{"formula": "monoclinic yttrium gallium germanide (Y₂Ga₂Ge)", "sg": "C2/m", "xc": "DFT-r2SCAN", "avg. Bader vol. (Y) [Å3]": 17.2, "avg. Bader vol. (Ga) [Å3]": 24.5, "avg. Bader vol. (Ge) [Å3]": 26.0}
{"formula": "tetragonal intermetallic RhPd₂Pt", "sg": "P4/mmm", "xc": "DFT-r2SCAN", "avg. Bader vol. (Rh) [Å3]": 14.3, "avg. Bader vol. (Pd) [Å3]": 14.2, "avg. Bader vol. (Pt) [Å3]": 16.6}
{"formula": "cubic K₃SbTe₃", "sg": "P2₁3", "xc": "r2SCAN+rVV10", "avg. Bader vol. (K) [Å3]": 23.1, "avg. Bader vol. (Sb) [Å3]": 36.4, "avg. Bader vol. (Te) [Å3]": 55.9}
{"formula": "orthorhombic intermetallic Hf₅Co₆Al", "sg": "Immm", "xc": "DFT-r2SCAN", "avg. Bader vol. (Hf) [Å3]": 13.6, "avg. Bader vol. (Co) [Å3]": 17.3, "avg. Bader vol. (Al) [Å3]": 10.7}
{"formula": "tetragonal BiGe₂Y₂", "sg": "P4/mbm", "xc": "DFT-r2SCAN", "avg. Bader vol. (Y) [Å3]": 17.1, "avg. Bader vol. (Ge) [Å3]": 26.8, "avg. Bader vol. (Bi) [Å3]": 33.7}
{"formula": "Ag2Pd14Te9", "sg": "I4/m", "xc": "DFT-r2SCAN", "avg. Bader vol. (Ag) [Å3]": 17.2, "avg. Bader vol. (Pd) [Å3]": 17.6, "avg. Bader vol. (Te) [Å3]": 23.0}
{"formula": "triclinic As₂Au₂F₁₂Se₆", "sg": "P1̄", "xc": "r2SCAN+rVV10", "avg. Bader vol. (Au) [Å3]": 26.4, "avg. Bader vol. (As) [Å3]": 5.0, "avg. Bader vol. (Se) [Å3]": 23.2, "avg. Bader vol. (F) [Å3]": 14.0}
{"formula": "cubic intermetallic ZrFeCoAl", "sg": "F4̄3m", "xc": "DFT-r2SCAN", "avg. Bader vol. (Zr) [Å3]": 13.1, "avg. Bader vol. (Fe) [Å3]": 16.9, "avg. Bader vol. (Co) [Å3]": 17.1, "avg. Bader vol. (Al) [Å3]": 9.5}
{"formula": "La4BiSb2N2", "sg": "C2/m", "xc": "r2SCAN+rVV10", "avg. Bader vol. (La) [Å3]": 23.1, "avg. Bader vol. (Bi) [Å3]": 38.3, "avg. Bader vol. (Sb) [Å3]": 45.0, "avg. Bader vol. (N) [Å3]": 17.1}
{"formula": "CrFe3Pd6", "sg": "P21/m", "xc": "DFT-r2SCAN", "avg. Bader vol. (Cr) [Å3]": 11.0, "avg. Bader vol. (Fe) [Å3]": 11.0, "avg. Bader vol. (Pd) [Å3]": 16.4}
{"formula": "monoclinic C₄H₁₀Cl₂CuN₂O₄", "sg": "C2/c", "xc": "r2SCAN+rVV10", "avg. Bader vol. (N) [Å3]": 12.8, "avg. Bader vol. (H) [Å3]": 3.3, "avg. Bader vol. (Cu) [Å3]": 11.2, "avg. Bader vol. (C) [Å3]": 6.4, "avg. Bader vol. (O) [Å3]": 16.8, "avg. Bader vol. (Cl) [Å3]": 30.1}
{"formula": "La2(SO4)3", "sg": "C2/c", "xc": "DFT-r2SCAN", "avg. Bader vol. (La) [Å3]": 18.0, "avg. Bader vol. (S) [Å3]": 3.5, "avg. Bader vol. (O) [Å3]": 16.1}
{"formula": "orthorhombic intermetallic Ti₂TaAl", "sg": "Cmcm", "xc": "DFT-r2SCAN", "avg. Bader vol. (Ti) [Å3]": 12.1, "avg. Bader vol. (Ta) [Å3]": 23.6, "avg. Bader vol. (Al) [Å3]": 19.0}
{"formula": "orthorhombic scandium nickel nitride (Sc₃NiN)", "sg": "Cmcm", "xc": "DFT-r2SCAN", "avg. Bader vol. (Sc) [Å3]": 12.1, "avg. Bader vol. (Ni) [Å3]": 27.9, "avg. Bader vol. (N) [Å3]": 14.8}
{"formula": "cubic potassium plutonium oxide (KPuO₃)", "sg": "Pm3̄m", "xc": "r2SCAN+U", "avg. Bader vol. (K) [Å3]": 18.1, "avg. Bader vol. (Pu) [Å3]": 14.6, "avg. Bader vol. (O) [Å3]": 15.0}
{"formula": "tetragonal intermetallic WMn₃Pd₁₂", "sg": "P4/mmm", "xc": "DFT-r2SCAN", "avg. Bader vol. (W) [Å3]": 13.7, "avg. Bader vol. (Mn) [Å3]": 11.0, "avg. Bader vol. (Pd) [Å3]": 15.9}